When gaseous Zr(MeCp)2Me(OMe)⁻ (doublet, anion of: methoxo(methyl)bis(methylcyclopentadienyl)zirconium) is calculated with ωB97X-D3(BJ) (remark: the ion is at best metastable), the MeCp-Zr-MeCp angle is 135 degrees, the smallest MeCp-Zr-O angle is 106 degrees and the largest MeCp-Zr-O angle is 108 degrees.